SevenNet-0+D3(BJ) (machine-learned potential) predicts that Hg<sub>4</sub>MgSe<sub>2</sub>S<sub>2</sub>Te in C2, No. 5 has a highest zone-centre vibration of the computed cell of 321.8 cm⁻¹ and an energy of mixing from MgHg4S4Te and MgHg4Se4Te in the I-4m2 structure of -12.12 meV/atom. DFT (PBEsol) predicts that sodium strontium orthoborate (NaSrBO<sub>3</sub>) in C2/m, No. 12 has a highest zone-centre vibration of the computed cell of 1253 cm⁻¹. MACE-MPA-0 (machine-learned potential) gives Sn<sub>2</sub>Pt<sub>3</sub>NiLa<sub>4</sub> in Cm, No. 8 a highest zone-centre vibration of the computed cell of 142.6 cm⁻¹ and an energy of mixing from La2Ni2Sn and La2Pt2Sn in the Cmmm structure of -6.442 meV/atom. PET-OMat-S (machine-learned potential) gives Ni<sub>2</sub>CoRuFe<sub>3</sub> in Amm2, No. 38 a highest zone-centre vibration of the computed cell of 298.7 cm⁻¹. PET-OMat-S (machine-learned potential) gives Sn<sub>2</sub>Pb<sub>4</sub>ZnMgSe<sub>4</sub>S<sub>4</sub> in Pm, No. 6 a highest zone-centre vibration of the computed cell of 272.4 cm⁻¹. PET-MAD-S 1.6 (machine-learned potential) predicts that Ga<sub>2</sub>TiHf<sub>3</sub>Si<sub>4</sub> in Cm, No. 8 has a highest zone-centre vibration of the computed cell of 468.5 cm⁻¹ and an energy of mixing from Hf2GaSi2 and Ti2GaSi2 in the Immm structure of 8.657 meV/atom. PET-OMat-S (machine-learned potential) gives Pd<sub>5</sub>TiZr<sub>2</sub> in I4/mmm, No. 139 a highest zone-centre vibration of the computed cell of 225.0 cm⁻¹. r2SCAN+rVV10 predicts that AlB<sub>5</sub>N<sub>6</sub> in P-62m, No. 189 has a highest zone-centre vibration of the computed cell of 1434 cm⁻¹. SevenNet-0 (machine-learned potential) predicts that Nb<sub>3</sub>TaO<sub>8</sub>F<sub>4</sub> in Pmm2, No. 25 has a highest zone-centre vibration of the computed cell of 978.9 cm⁻¹ and an energy of mixing from TaO2F and NbO2F in the Imma structure of -1.527 meV/atom. SevenNet-0 (machine-learned potential) gives Pd<sub>3</sub>TeSe<sub>3</sub> in Cm, No. 8 a highest zone-centre vibration of the computed cell of 164.2 cm⁻¹ and an energy of mixing from Pd3Te4 and Pd3Se4 in the C2/m structure of -8.343 meV/atom. SevenNet-l3i5+D3(BJ) (machine-learned potential) predicts that Na<sub>4</sub>ZnMgSi<sub>2</sub>Se<sub>8</sub> in Amm2, No. 38 has a highest zone-centre vibration of the computed cell of 433.5 cm⁻¹ and an energy of mixing from MgNa2SiSe4 and ZnNa2SiSe4 in the I-42m structure of 0.203 meV/atom. SevenNet-l3i5 (machine-learned potential) predicts that BaSr3Sn2O8 in Cm has a highest zone-centre vibration of the computed cell of 680.7 cm⁻¹ and an energy of mixing from Sr2SnO4 and Ba2SnO4 in the Cmce structure of 11.94 meV/atom. MACE-MPA-0 (machine-learned potential) gives Cu<sub>2</sub>Ca<sub>4</sub>S<sub>3</sub>O<sub>3</sub> in C2, No. 5 a highest zone-centre vibration of the computed cell of 460.0 cm⁻¹. SevenNet-l3i5 (machine-learned potential) gives NiCuV<sub>2</sub> in C2/m, No. 12 (remark: doubtful: it relaxed to a cell whose proportions differ from the given one's by over 8%) a highest zone-centre vibration of the computed cell of 286.9 cm⁻¹ and an energy of mixing from VNi and VCu in the Pmma structure of 23.55 meV/atom. MACE-MPA-0 (machine-learned potential) gives IrLu<sub>6</sub>Te<sub>2</sub> in P-62m, No. 189 a highest zone-centre vibration of the computed cell of 129.7 cm⁻¹. MACE-MPA-0 (machine-learned potential) predicts that WMoSr<sub>4</sub>O<sub>8</sub> in Cmmm, No. 65 has a highest zone-centre vibration of the computed cell of 857.3 cm⁻¹. BLYP+D3(BJ) predicts that BaPbAlBiO₆ in F-43m, #216 has a highest zone-centre vibration of the computed cell of 645.2 cm⁻¹. SevenNet-0 (machine-learned potential) predicts that LaLi<sub>2</sub>SbO<sub>4</sub> in Imma, No. 74 has a highest zone-centre vibration of the computed cell of 676.9 cm⁻¹. PET-MAD-S 1.6 (machine-learned potential) predicts that ZrGe<sub>5</sub>N<sub>8</sub> in I-4, No. 82 has a highest zone-centre vibration of the computed cell of 869.9 cm⁻¹. SevenNet-0 (machine-learned potential) predicts that SnInTa<sub>6</sub> in Pm-3, No. 200 has a highest zone-centre vibration of the computed cell of 150.6 cm⁻¹. SevenNet-l3i5 (machine-learned potential) predicts that Cd<sub>3</sub>Pb<sub>4</sub>TeS<sub>2</sub>Se<sub>4</sub> in Cm, No. 8 has a highest zone-centre vibration of the computed cell of 202.1 cm⁻¹. PET-OMat-S (machine-learned potential) gives SnPd<sub>3</sub>NiAg in R3m, No. 160 a highest zone-centre vibration of the computed cell of 311.7 cm⁻¹. DFT (PBEsol) gives AlGaYN<sub>3</sub> in Imm2, No. 44 a highest zone-centre vibration of the computed cell of 678.0 cm⁻¹. PET-OMat-S+D3(BJ) (machine-learned potential) predicts that AuN₂Se in P-1, No. 2 (remark: doubtful: it relaxed to a cell whose proportions differ from the given one's by over 8%) has a highest zone-centre vibration of the computed cell of 2419 cm⁻¹.